First-principles data

Crystal; Case; Functional; Remark; Result
tungsten vacancy near the interface of amorphous HfO₂ on monolayer WSe₂; 3.2 Å into monolayer WSe₂ from interface 2, site bonded to 6 Se; TASK; "one site in one model; the carrier is trapped on other atoms nearby; the same calculation in HSE06 missed its lab check"; Fermi level at the 0/-1 charge-state crossover, relative to the monolayer WSe₂ VBM 0.27 eV
O vacancy near the interface of an amorphous Al₂O₃ layer on a WSe₂ monolayer; 4.8 Å deep in the a-Al₂O₃ layer measured from interface 1, bonded to 3 Al; r²SCAN+rVV10; "one site in one model; a metastable level in HSE06; the same calculation in HSE06 missed its lab check"; Fermi level at the +1/0 charge-state crossover, relative to the monolayer WSe₂ VBM 0.34 eV